Calculated properties

Crystal  Case  Functional  Remark  net Bader charge of the nitrogen atom in the ground state [e]  QTAIM charge of N in the presence of the core hole, including the hole's charge [e]  Number of electrons gained by the adsorbate on core-hole formation from Bader analysis, which overestimates the charge transfer
aminated monoclinic HfO2(001), with 3.8 bridging NH2 and 3.8 bridging OH per nm²  N atom (in C8H25N4Sn; bonded to H, 2 C and Sn; donating an H bond to O) of reacted Sn(NMe2)4 (turned into C8H25N4Sn (with H from the slab, on Hf and N)), coverage 0.95 per nm²  r²SCAN on r²SCAN+rVV10 geometries  the surface is metastable, as it has a lower form; other products may be lower  -1.25  -1.23  0.17
clean (101̄0) surface of AlN  N atom (in H3N2; bonded to H and N, and to Al of the surface) of the adsorbed product of the step N2H4 → NHNH2* + H* (N2H4 dissociates at a bond to H), adsorbed at an areal density of 1.08/nm²  r²SCAN on r²SCAN+rVV10 geometries  the product may have lower forms  -1.08  -0.94  0.20